r2SCAN+U gives K2MnSi3O8 (space group P1) a volume per atom of 15 Å³/atom. r2SCAN+rVV10 gives Ba4RhI2Cl (space group P2/m) a volume per atom of 38 Å³/atom. r2SCAN+rVV10 predicts that C11H8Fe2O8S3 (space group P-1) has a volume per atom of 13 Å³/atom. r2SCAN predicts that Pb3MgNb2O9 (PMN) (space group Cm) has a volume per atom of 14 Å³/atom. r2SCAN+rVV10 predicts that CsCuPuCl6 (space group C2) has a volume per atom of 33 Å³/atom. r2SCAN predicts that Tl2CuZnF6 (space group I4/mmm) has a volume per atom of 14 Å³/atom. r2SCAN+rVV10 gives Th3Bi2N2 (space group C2/m) a volume per atom of 25 Å³/atom. r2SCAN+rVV10 gives La4GaNTe (space group Cmcm) a volume per atom of 28 Å³/atom. r2SCAN+rVV10 predicts that RbKCl2 (space group R-3m) has a volume per atom of 33 Å³/atom. r2SCAN+rVV10 predicts that TlScP2S6 (space group Fdd2) has a volume per atom of 27 Å³/atom. r2SCAN gives La6PtZn5 (space group Cmmm) a volume per atom of 26 Å³/atom. r2SCAN predicts that PbHfF6 (space group Cmme) has a volume per atom of 14 Å³/atom. r2SCAN predicts that Sr3Ir4Zn2 (space group C2/m) has a volume per atom of 23 Å³/atom. r2SCAN gives Ca2Co3Rh2B4 (space group Fmmm) a volume per atom of 12 Å³/atom. r2SCAN predicts that Sr4Ag2O (space group I4/mmm) has a volume per atom of 30 Å³/atom. r2SCAN gives Ni3Ge (space group Fm-3m) a volume per atom of 11 Å³/atom.